First-principles data

Sb2O3 (space group Pccn), (010)-oriented surface, O termination above Sb
functional: r2SCAN
outward displacement of the outermost O atoms relative to the slab centre: -0.01 Å